compound & space group & case & functional & remark & result \\
\hline
AlGaInO₆Sc & Cm & uniaxial [010] strain of +1.6% & GGA-PBEsol & - & elastic strain energy 2.148 meV atom⁻¹; uniaxial stress σ (positive in tension) 3.762 GPa \\
Co3NiSi8 & C2/m & +0.5% uniaxial strain along [010] & GFN1-xTB (tight binding) & - & elastic strain energy 0.135 meV atom⁻¹; uniaxial stress σ (positive in tension) 0.585 GPa \\
lead cadmium telluride PbCdTe₂ & C2/m & -0.5% (001) biaxial strain & GGA-PBE & - & elastic strain energy 0.420 meV atom⁻¹; avg. in-plane stress (+ = tension) -0.368 GPa \\
CoNi3GeSi3 & Pm & +2% biaxial strain in the (001) plane, other dimensions held & MACE-MPA-0 (machine-learned potential) & - & elastic strain energy 10.92 meV atom⁻¹; avg. in-plane stress (+ = tension) 6.706 GPa \\
magnesium zinc oxide MgZn₂O₃ & P3m1 & +1.2% (0001) biaxial strain & PET-MAD-S 1.6 (machine-learned potential) & - & elastic strain energy 2.216 meV atom⁻¹; avg. in-plane stress (+ = tension) 2.469 GPa \\
BiSb₃Se₂Te₄ & - & freestanding sheet, uniaxial strain of +0.8% in the sheet plane, transverse to the shortest primitive vector & GGA-PBE & - & elastic strain energy 0.404 meV atom⁻¹; σ2D (uniaxial, tensile positive) 0.504 N/m \\
ordered Ca₃AsCl₁.₅Br₁.₅ & Pmmm & -3% (001) biaxial strain & PET-OMat-S+D3(BJ) (machine-learned potential) & - & elastic strain energy 18.13 meV atom⁻¹; avg. in-plane stress (+ = tension) -3.778 GPa \\
NiAs-type TiSb & P63/mmc & +3% uniaxial strain along [0001], other dimensions held & PET-OMat-S (machine-learned potential) & - & elastic strain energy 8.075 meV atom⁻¹; uniaxial stress σ (positive in tension) 3.829 GPa \\
lanthanum indium germanide La₃In₄Ge & I4/mcm & (110) plane strained biaxially by +1.5%, remaining dimensions unchanged & CHGNet 0.3.0 (machine-learned potential) & - & elastic strain energy 3.747 meV atom⁻¹; avg. in-plane stress (+ = tension) 1.343 GPa \\
ordered PbZr₀.₅Ti₀.₅O₃ & I4mm & [001] axis strained by +2.4%, remaining dimensions unchanged & GGA-PBE & - & elastic strain energy 0.891 meV atom⁻¹; uniaxial stress σ (positive in tension) 0.768 GPa \\
ordered Hf₀.₇₅Zr₀.₂₅O₂ & P4̄m2 & -2% (100) biaxial strain & GGA-PBE & - & elastic strain energy 8.472 meV atom⁻¹; avg. in-plane stress (+ = tension) -5.985 GPa \\
HfPt2SSe5 & - & sheet, +1% uniaxial strain along a shortest lattice vector & MACE-MPA-0 (machine-learned potential) & - & elastic strain energy 0.782 meV atom⁻¹; σ2D (uniaxial, tensile positive) 0.660 N/m \\
ordered Al₀.₁₂₅In₀.₁₂₅Ga₀.₇₅P₀.₂₅As₀.₇₅ & Cm & shear strain of +1.5% between the [100] and [010] directions & DFT-LDA & - & elastic strain energy 0.737 meV atom⁻¹; stress in shear 0.706 GPa \\
lithium gallium sulfide LiGaS₂ & P2₁ & uniaxial [100] strain of +2.4% & GGA-PBEsol & - & elastic strain energy 1.697 meV atom⁻¹; uniaxial stress σ (positive in tension) 1.230 GPa \\
ordered InAs₀.₅Sb₀.₅ & P4̄m2 & +1% (001) biaxial strain & GGA-PBEsol & doubtful & elastic strain energy 1.120 meV atom⁻¹ \\
aluminum hydride AlH₃ & R3̄c & (0001) plane strained biaxially by -2.4%, remaining dimensions unchanged & r²SCAN & - & elastic strain energy 2.925 meV atom⁻¹; avg. in-plane stress (+ = tension) -2.105 GPa \\